Simulation summary

| Compound | Symmetry | Functional | Remark | Harmonic mean of the directional hole effective masses [mₑ] |
|---|---|---|---|---|
| PbMg4Te2Se3 | Cm | r2SCAN | doubtful | 1.484 |